crystal	space group	functional	result
Mg4Ni3Rh	R-3m	r²SCAN	E<sub>form</sub> -0.21 eV/atom
Ba<sub>6</sub>Ga<sub>2</sub>NF	Fm-3m, cubic	r2SCAN+rVV10	magnetization 0.064 T; spin polarization at the Fermi level -49 %